First-principles data

When the gas-phase proton-transfer reaction Ga(CH$_3$)(OH)$_2$ + H$_2$O → Ga(OH)$_3$ + CH$_4$ is calculated with CCSD(T)//ωB97X-D3(BJ), the ΔH$_{rxn}$ at 298 K is -57.1 kJ/mol.

We ran ωB97M-V//ωB97X-D3(BJ) on the gas-phase silylation WBr5 + SiH2Cl2 → W(SiHCl2)Br4 + HBr (remark: not checked against measurements; strong spin-orbit coupling is left out; an atom bridges the metal and another atom in the product) and found that its ΔH$_{rxn}$ at 298 K is 54.7 kJ/mol, its ΔG$_r$ at 1 bar and 100 °C is 63.4 kJ/mol, its ΔG$_r$ at 1 bar and 200 °C is 66.0 kJ/mol, its ΔG$_r$ at 1 bar and 300 °C is 68.6 kJ/mol and its ΔG$_r$ at 1 bar and 400 °C is 71.1 kJ/mol.

We ran r²SCAN-D4//ωB97X-D3(BJ) on Ti(CH$_3$)Cl$_3$ + SiH$_2$Cl$_2$ → TiHCl$_3$ + SiHCl$_2$CH$_3$ (gas-phase ligand exchange) (remark: not checked against measurements) and found that its ΔH$_{rxn}$ at 298 K is 6.4 kJ/mol.

We ran CCSD(T)//ωB97X-D3(BJ) on RuHCl(CO)$_3$ + SiH$_4$ → RuH$_2$(CO)$_3$ + SiH$_3$Cl (gas-phase ligand exchange) (remark: not checked against measurements) and found that its ΔH$_{rxn}$ at 298 K is 10.7 kJ/mol.

We ran ωB97M-V//ωB97X-D3(BJ) on HfI$_4$ + Zn(C$_2$H$_5$)$_2$ → Hf(C$_2$H$_5$)I$_3$ + Zn(C$_2$H$_5$)I (gas-phase ligand exchange) (remark: not checked against measurements) and found that its ΔH$_{rxn}$ at 298 K is -14.7 kJ/mol, its ΔG$_r$ at 1 bar and 100 °C is -21.8 kJ/mol, its ΔG$_r$ at 1 bar and 200 °C is -24.2 kJ/mol, its ΔG$_r$ at 1 bar and 300 °C is -26.6 kJ/mol and its ΔG$_r$ at 1 bar and 400 °C is -29.2 kJ/mol.

We ran ωB97M-V//ωB97X-D3(BJ) on BBr$_3$ + AlI$_3$ → BBr$_2$I + AlBrI$_2$ (gas-phase ligand exchange) (remark: not checked against measurements) and found that its ΔH$_{rxn}$ at 298 K is 6.5 kJ/mol, its ΔG$_r$ at 1 bar and 100 °C is -0.9 kJ/mol, its ΔG$_r$ at 1 bar and 200 °C is -2.9 kJ/mol, its ΔG$_r$ at 1 bar and 300 °C is -4.9 kJ/mol and its ΔG$_r$ at 1 bar and 400 °C is -6.9 kJ/mol.

We ran r²SCAN-D4//ωB97X-D3(BJ) on the gas-phase proton-transfer reaction Ti(NH$_2$)F$_3$ + NH$_3$ → Ti(NH$_2$)$_2$F$_2$ + HF (remark: the same calculation in ωB97M-V missed its lab check on transition metals' reaction enthalpies) and found that its ΔH$_{rxn}$ at 298 K is 105.2 kJ/mol.

We ran PBE0-D3(BJ)//ωB97X-D3(BJ) on the vapor-phase conversion of VCl$_4$ to V(N(CH$_3$)$_2$)Cl$_3$ by protonolysis with HN(CH$_3$)$_2$ (byproduct HCl) (remark: the same calculation in ωB97M-V missed its lab check on transition metals' reaction enthalpies) and found that its ΔH$_{rxn}$ at 298 K is -16.1 kJ/mol.

When the homogeneous gas reaction SiCl(CH$_3$)$_3$ + Br → SiCl(CH$_2$)(CH$_3$)$_2$ + HBr (abstraction by Br) is calculated with PW6B95-D3(BJ)//ωB97X-D3(BJ), the ΔH$_{rxn}$ at 298 K is 62.0 kJ/mol.

When the gas-phase protolysis WBr3I2 + HI → WBr2I3 + HBr is calculated with CCSD(T)//ωB97X-D3(BJ) (remark: the same calculation in ωB97M-V missed its lab check on transition metals' reaction enthalpies; strong spin-orbit coupling is left out), the ΔH$_{rxn}$ at 298 K is 1.5 kJ/mol.

We ran CCSD(T)//ωB97X-D3(BJ) on GeH$_4$ + SiH$_2$I$_2$ → GeH$_3$I + SiH$_3$I (gas-phase ligand exchange) (remark: not checked against measurements) and found that its ΔH$_{rxn}$ at 298 K is 2.6 kJ/mol.

We ran r²SCAN-D4//ωB97X-D3(BJ) on the gas-phase protolysis Ti(N(CH3)2)4 + (CH3)3CNH2 → Ti((CH3)3CNH)(N(CH3)2)3 + HN(CH3)2 (remark: the same calculation in ωB97M-V missed its lab check on transition metals' reaction enthalpies) and found that its ΔH$_{rxn}$ at 298 K is 6.0 kJ/mol.

When TaH$_3$F$_2$ + SiH$_4$ → TaH$_4$F + SiH$_3$F (gas-phase ligand exchange) is calculated with CCSD(T)//ωB97X-D3(BJ) (remark: not checked against measurements), the ΔH$_{rxn}$ at 298 K is 111.2 kJ/mol.

We ran ωB97M-V//ωB97X-D3(BJ) on the gas-phase proton-transfer reaction AlH(CH$_3$)$_2$ + CH$_3$SH → Al(CH$_3$S)(CH$_3$)$_2$ + H$_2$ and found that its ΔH$_{rxn}$ at 298 K is -97.9 kJ/mol, its ΔG$_r$ at 1 bar and 100 °C is -81.7 kJ/mol, its ΔG$_r$ at 1 bar and 200 °C is -77.2 kJ/mol, its ΔG$_r$ at 1 bar and 300 °C is -73.0 kJ/mol and its ΔG$_r$ at 1 bar and 400 °C is -68.8 kJ/mol.

When the gas-phase abstraction Ru(dmbd)(CO)3 + F → Ru(CH3C(CH2)C(CH2)CH2)(CO)3 + HF (dmbd: 2,3-dimethylbutadiene) is calculated with r²SCAN-D4//ωB97X-D3(BJ) (remark: the same calculation in ωB97M-V missed its lab check on transition metals' reaction enthalpies), the ΔH$_{rxn}$ at 298 K is -187.7 kJ/mol.

We ran r²SCAN-D4//ωB97X-D3(BJ) on the homogeneous gas reaction IrH(PF$_3$)$_4$ + H → Ir(PF$_3$)$_4$ + H$_2$ (abstraction by H) (remark: the same calculation in ωB97M-V missed its lab check on transition metals' reaction enthalpies; strong spin-orbit coupling is left out) and found that its ΔH$_{rxn}$ at 298 K is -94.9 kJ/mol.

We ran ωB97M-V//ωB97X-D3(BJ) on the gas-phase proton-transfer reaction Ga(CH$_3$O)$_2$F + CH$_3$OH → Ga(CH$_3$O)$_3$ + HF and found that its ΔH$_{rxn}$ at 298 K is 29.5 kJ/mol, its ΔG$_r$ at 1 bar and 100 °C is 35.6 kJ/mol, its ΔG$_r$ at 1 bar and 200 °C is 37.8 kJ/mol, its ΔG$_r$ at 1 bar and 300 °C is 40.0 kJ/mol and its ΔG$_r$ at 1 bar and 400 °C is 42.1 kJ/mol.

When the gas-phase protolysis MoCp2Cl2 + CH3OH → Mo(CH3O)Cp2Cl + HCl is calculated with PW6B95-D3(BJ)//ωB97X-D3(BJ) (remark: the same calculation in ωB97M-V missed its lab check on transition metals' reaction enthalpies), the ΔH$_{rxn}$ at 298 K is 66.8 kJ/mol.

When the gas-phase proton-transfer reaction BBr$_3$ + CH$_3$CH$_2$OH → BBr$_2$OCH$_2$CH$_3$ + HBr is calculated with CCSD(T)//ωB97X-D3(BJ), the ΔH$_{rxn}$ at 298 K is -82.0 kJ/mol.

We ran r²SCAN-D4//ωB97X-D3(BJ) on the gas-phase proton-transfer reaction SiH$_3$N(CH$_3$)$_2$ + HBr → SiH$_2$BrN(CH$_3$)$_2$ + H$_2$ and found that its ΔH$_{rxn}$ at 298 K is -103.7 kJ/mol.

We ran PW6B95-D3(BJ)//ωB97X-D3(BJ) on MoOCl$_3$(g) + CH$_3$CH(CH$_3$)OH(g) → MoO(CH$_3$CH(CH$_3$)O)Cl$_2$(g) + HCl(g) (remark: the same calculation in ωB97M-V missed its lab check on transition metals' reaction enthalpies) and found that its ΔH$_{rxn}$ at 298 K is -9.7 kJ/mol.

When the protolytic cleavage of a ligand from MoBr4 by (CH3)2NNH2 yielding Mo(CH3N(CH3)NH)Br3 and HBr in the gas phase is calculated with ωB97M-V//ωB97X-D3(BJ) (remark: this method missed its lab check on transition metals' reaction enthalpies), the ΔH$_{rxn}$ at 298 K is -24.3 kJ/mol, the ΔG$_r$ at 1 bar and 100 °C is -18.1 kJ/mol, the ΔG$_r$ at 1 bar and 200 °C is -16.8 kJ/mol, the ΔG$_r$ at 1 bar and 300 °C is -15.8 kJ/mol and the ΔG$_r$ at 1 bar and 400 °C is -14.9 kJ/mol.

We ran PBE0-D3(BJ)//ωB97X-D3(BJ) on MoH(O)$_2$Cl + BH$_3$ → MoH$_2$(O)$_2$ + BH$_2$Cl (gas-phase ligand exchange) (remark: not checked against measurements) and found that its ΔH$_{rxn}$ at 298 K is 50.0 kJ/mol.

We ran r²SCAN-D4//ωB97X-D3(BJ) on the gas-phase addition MoO2(acac)2 + Si2H6 → Mo(SiH3O)2(acac)2 (acac: acetylacetonate) (remark: not checked against measurements) and found that its ΔH$_{rxn}$ at 298 K is -192.8 kJ/mol.

We ran ωB97M-V//ωB97X-D3(BJ) on the gas-phase ligand exchange SiH2I2 + SiF4 → SiHFI2 + SiHF3 (remark: not checked against measurements) and found that its ΔH$_{rxn}$ at 298 K is 10.5 kJ/mol, its ΔG$_r$ at 1 bar and 100 °C is 3.3 kJ/mol, its ΔG$_r$ at 1 bar and 200 °C is 1.4 kJ/mol, its ΔG$_r$ at 1 bar and 300 °C is -0.4 kJ/mol and its ΔG$_r$ at 1 bar and 400 °C is -2.3 kJ/mol.

When the gas-phase reaction of Pt(CH$_2$CHCH$_2$)$_2$ with SiH$_4$ giving the oxidative-addition product PtH(CH$_2$CHCH$_2$)$_2$(SiH$_3$) is calculated with ωB97M-V//ωB97X-D3(BJ) (remark: this method missed its lab check on transition metals' reaction enthalpies), the ΔH$_{rxn}$ at 298 K is -12.0 kJ/mol, the ΔG$_r$ at 1 bar and 100 °C is 37.1 kJ/mol, the ΔG$_r$ at 1 bar and 200 °C is 50.6 kJ/mol, the ΔG$_r$ at 1 bar and 300 °C is 64.0 kJ/mol and the ΔG$_r$ at 1 bar and 400 °C is 77.2 kJ/mol.

When Ru(CH$_3$)Cl$_3$ + Al(CH$_3$)$_3$ → Ru(CH$_3$)$_2$Cl$_2$ + Al(CH$_3$)$_2$Cl (gas-phase ligand exchange) is calculated with r²SCAN-D4//ωB97X-D3(BJ) (remark: not checked against measurements; a ground state's spin is unsure), the ΔH$_{rxn}$ at 298 K is -126.7 kJ/mol.

When the gas-phase protolysis W(NH2)3Cl3 + NH3 → W(NH2)4Cl2 + HCl is calculated with ωB97M-V//ωB97X-D3(BJ) (remark: this method missed its lab check on transition metals' reaction enthalpies), the ΔH$_{rxn}$ at 298 K is 48.2 kJ/mol, the ΔG$_r$ at 1 bar and 100 °C is 46.6 kJ/mol, the ΔG$_r$ at 1 bar and 200 °C is 45.8 kJ/mol, the ΔG$_r$ at 1 bar and 300 °C is 44.8 kJ/mol and the ΔG$_r$ at 1 bar and 400 °C is 43.6 kJ/mol.

When the gas-phase abstraction WH2Cp2 + Br → WHCp2 + HBr is calculated with PW6B95-D3(BJ)//ωB97X-D3(BJ) (remark: the same calculation in ωB97M-V missed its lab check on transition metals' reaction enthalpies; strong spin-orbit coupling is left out), the ΔH$_{rxn}$ at 298 K is -56.3 kJ/mol.

We ran PW6B95-D3(BJ)//ωB97X-D3(BJ) on the gas-phase reaction Al(CH3CH(CH3)O)(CH3)2 + B(OH)(OSiH3)2 → Al(OB(OSiH3)2)(CH3)2 + CH3CH(CH3)OH (second reactant: a molecular model of boron's hydroxyl; surface modeled: silica) (remark: not checked against measurements; the new group bends back onto the metal, which a surface may not allow) and found that its ΔH$_{rxn}$ at 298 K is -31.7 kJ/mol.

When ScBr$_3$ + Ga(CH$_3$)$_3$ → Sc(CH$_3$)Br$_2$ + Ga(CH$_3$)$_2$Br (gas-phase ligand exchange) is calculated with ωB97M-V//ωB97X-D3(BJ) (remark: not checked against measurements), the ΔH$_{rxn}$ at 298 K is 53.0 kJ/mol, the ΔG$_r$ at 1 bar and 100 °C is 43.6 kJ/mol, the ΔG$_r$ at 1 bar and 200 °C is 40.7 kJ/mol, the ΔG$_r$ at 1 bar and 300 °C is 37.8 kJ/mol and the ΔG$_r$ at 1 bar and 400 °C is 34.8 kJ/mol.

We ran optB88-vdW//PBE0-D3(BJ) on the gas-phase reaction CH2CCHNCH2 → CH2CCH + CH2N (remark: not checked against measurements) and found that its enthalpy of reaction at 298 K is 267.8 kJ/mol.